Calculated properties

Within HSE06, MnPt₄ [No. 87] (remark: not the ground state) is found to have an E_form of -0.4 eV per atom.
Within LDA, Hf2TaV3C4 [C2] (remark: doubtful: it includes the strain energy of another functional's geometry) is found to have an E_form of -0.7 eV per atom.
Within PBEsol, AsLiN₂ [No. 122] is found to have an E_form of -0.2 eV per atom.
Within SevenNet-0 (machine-learned potential), K2Ti2F4BrCl3 [I4mm] is found to have an E_form of -2.5 eV per atom.